Computed values

Within SevenNet-l3i5 (machine-learned potential), TiV₂Ga₄ [I4/mmm, #139] is found to have an elastic constant C44 of 55.21 GPa, a Poisson's ratio (Hill average) of 0.312, a longitudinal speed of sound in a polycrystal of 5.441 km/s, a transverse speed of sound in a polycrystal of 2.843 km/s and an elastic Debye temperature of 383.2 K. GaBNP [P3m1, #156] (-1.2% biaxial strain in the (0001) plane) was studied in DFT-PBEsol, where its strain normal to the (0001) plane equals 0.276 %. Within DFT-r2SCAN, Ca₂GeS₃ [P-3m1, #164] is found to have a lowest optical phonon at the zone centre (negative if imaginary) of -53.28 cm⁻¹. Within DFT-PBEsol, Ti₃Pt₃GeSi₂ [Imm2, #44] (remark: doubtful) is found to have a mean electronic relative permittivity of 18.35 and a long-wavelength refractive index (mean over directions) of 4.284.